DFT results

Li4Pu3ZrS8 in R-3m, #166 | r2SCAN | average QTAIM charge of Li: 0.91 e | average QTAIM charge of Pu: 1.72 e | average QTAIM charge of Zr: 2.11 e | average QTAIM charge of S: -1.36 e
Y2Zn3 in Immm | r2SCAN | average QTAIM charge of Y: 1.50 e | average QTAIM charge of Zn: -1.00 e
BaAcON in Pca21, #29 | r2SCAN+rVV10 | average QTAIM charge of Ba: 1.44 e | average QTAIM charge of Ac: 1.96 e | average QTAIM charge of O: -1.48 e | average QTAIM charge of N: -1.91 e
RhIr4Al5 in P4/mmm, #123 | r2SCAN | average QTAIM charge of Rh: -2.02 e | average QTAIM charge of Ir: -2.32 e | average QTAIM charge of Al: 2.26 e